Task: estimate the TASK result for O-vacancy defect near the interface of an amorphous HfO2 film on amorphous InGa3Zn2O8 (layer: amorphous HfO2, distance from interface 2: 2.0 Å, bonded atoms: 3 Hf) (remark: one site in one model; not converged with the cell's size; a charge may be bound only by the small cell; a lower structure may be missing; the same calculation in HSE06 missed its lab check).
Answer: effective U for charge state +1 0.15 eV

Q: What does DFT-HSE06 give for O_i defect in amorphous In-Ga-Zn oxide, cation ratio In:Ga:Zn = 1:3:6 (at a site where it rests at charge 0 as a peroxide ion, with O bonded to Ga at 1.92 Å, Zn at 2.13 Å, Zn at 2.19 Å, and O bonded to Zn at 2.08 Å, Ga at 2.08 Å) (remark: a learned potential made the glass; not checked against measurements, and a related check on crystals missed; a single hole may be bound too weakly; one site in one model; includes a lasting rearrangement of the glass; a lower form of another sort isn't counted)?
A: The correlation energy U is -0.98 eV.